Simulation summary

Calculations on Co diffusion along the Σ11 symmetric tilt grain boundary of fcc Ir with boundary plane (113) and tilt axis [1-10] with RPBE (remark: the same calculation in r2SCAN missed its lab check) yield a migration energy of the Co–vacancy pair on Ir sites along [1-10] of 1.23 eV and a migration energy of the Co–vacancy pair on Ir sites along [33-2] of 2.24 eV.